Computed values

Compound & Space group & Case & Functional & Remark & Result \\
\hline
Au$_2$Ag$_7$ & No. 189 & Zn-for-Ag substitution (11-fold site), 1 in 21 & DFT (PBEsol) & - & substitution energy -0.33 eV \\
Hf$_3$PtSe$_8$ & No. 12 & nanosheet, 2 layers & rVV10 & - & theoretical E$_{gap}$ 0.38 eV \\
LaCu$_2$SnSb & - & slab cut parallel to the (110) plane, about 9 Å thick ({100} on the underlying tetragonal axes), with Au for the outermost Cu & DFT (r2SCAN) & - & WF 3.99 eV \\
Al$_2$GeSe & No. 122 & - & DFT (PBEsol) & - & formation energy per atom -0.31 eV per atom \\
RbAgF$_2$ & No. 166 & (10$\bar{1}$0) slab, 7.1 Å film & HSE03 & - & ionization potential 5.96 eV \\
Sc$_4$Pd$_2$AuAg & No. 166 & neutral Sc-on-Ag antisite, 32-atom cell, from the pure elements & DFT (r2SCAN) & - & E$_f$ 1.16 eV \\
HMnCl$_3$ & No. 2 & neutral missing Cl atom (site 1 of 3), 30-atom cell & r2SCAN+rVV10 & not the ground state & mean radial shift ⟨Δr⟩ of the defect's first neighbours (negative if inward) -1.582 Å; largest displacement of a host atom 1.905 Å \\
KPbP & No. 186 & (11$\bar{2}$0) slab, 8.3 Å film & HISS & - & theoretical minimum direct band gap 1.032 eV \\
Sc$_3$RhGa$_3$Si$_2$ & No. 189 & - & PET-OMat-S (machine-learned potential) & - & Hill shear modulus 59.39 GPa; E$_{Hill}$ 149.5 GPa; c$_{11}$ 166.1 GPa; c$_{12}$ 61.63 GPa; c$_{13}$ 75.56 GPa; c$_{33}$ 172.8 GPa \\
LaRh6Sn4 & P-6m2 & - & DFT (r2SCAN) & - & formation energy per atom -0.59 eV per atom \\
In$_2$Ga$_3$Al$_3$N$_8$ & No. 160 & - & r2SCAN+D3(BJ) & - & theoretical widest DOS gap near the Fermi level E$_F$ 2.111 eV; theoretical E$_{LUMO}$ − E$_{HOMO}$ 2.111 eV \\
Hf$_2$Ge & No. 140 & vanadium-for-Ge substitution, 1 in 8 & hybrid DFT (HSE06) & - & electronic DOS in a window of about ±0.4 eV centered on the Fermi energy 0.546 states/eV per atom \\
Ba$_2$Mn$_2$As$_2$O & No. 12 & neutral interstitial H, 28-atom cell & DFT (PBEsol) & - & total spin magnetic moment of the cell 1 μB; highest spin moment of any atom 3.177 μB \\
ZnAlAsS & No. 160 & (11$\bar{2}$0) slab, 7.8 Å film & hybrid DFT (HSE06) & - & theoretical E$_{gap}$ 2.79 eV \\
2H delafossite YCuO$_2$ & - & Re-for-Y substitution, 1 in 8 & PET-OMat-S (machine-learned potential) & - & substitution energy 7.95 eV \\
Zr$_2$O & No. 136 & (001) slab, 4.9 Å film & DFT (r2SCAN) & - & WF 3.33 eV \\
Ca$_2$YAl$_9$ & No. 166 & neutral Ca-on-Al antisite (site 2 of 3), 48-atom cell, from the pure elements & DFT (LDA) & doubtful: it includes the strain energy of another functional's geometry & E$_f$ 0.54 eV \\
Hf$_3$RhCo$_2$ & No. 123 & (110) slab, 8.9 Å film & N12 & doubtful & WF 3.69 eV \\
Sn5Ge9 & Cm & neutral Ge-on-Sn antisite (site 5 of 5), 42-atom cell & DFT (r2SCAN) & - & electronic DOS in a window of about ±0.4 eV centered on the Fermi energy 0.051 states/eV per atom \\
W$_3$Ru & No. 223 & vanadium-for-W substitution, 1 in 24 & r2SCAN+SOC & - & substitution energy -0.70 eV \\
ZrRuIrAl & No. 216 & - & DFT (r2SCAN) & - & theoretical E$_{gap}$ 0.25 eV \\
CaPdAu & No. 12 & Cu-for-Au substitution, 1 in 12 & PET-OMat-S (machine-learned potential) & - & substitution energy 0.57 eV \\
In2Al3P5 & R3m & - & DFT (PBEsol) & - & hole effective mass m$_h$* harmonically averaged over directions 0.301 m₀; Hill shear modulus 39.24 GPa; E$_{Hill}$ 100.8 GPa; c$_{11}$ 137.2 GPa; c$_{12}$ 51.35 GPa \\
ZrAuGe$_2$ & No. 123 & - & DFT (r2SCAN) & - & electronic DOS in a window of about ±0.4 eV centered on the Fermi energy 0.408 states/eV per atom \\